Calculated properties

AlFeMn2 [Imm2, orthorhombic] / r2SCAN / elastic constant (C11) 125 GPa / elastic constant (C12) 82.7 GPa / elastic constant (C13) 83.9 GPa / elastic constant (C22) 215 GPa / elastic constant (C23) 43.0 GPa / elastic constant (C33) 193 GPa